DFT results

Q: What does DFT (r2SCAN) give for N substituting for O (site 3 of 3) in KLaTi2O6 (P4/mmm) (1 in 24)?
A: The net spin moment of the cell is 1.001 μB and the largest spin moment on one atom is 0.524 μB.

Task: estimate the r²SCAN+rVV10 result for Br<sub>Se</sub> (site 2 of 2) in monoclinic MnCa<sub>5</sub>Se<sub>6</sub> (#12) (1 out of 18) (remark: doubtful: the moment doesn't fit the electron count, so bands are partly filled on this k-mesh).
Answer: net spin moment of the cell 14.3 μB and largest spin moment on one atom 4.585 μB